Simulation summary

formula, space group, method, energy of formation [eV per atom]
RbAgHgSe2, I-4m2, PET-OMAD-S (machine-learned potential), -0.5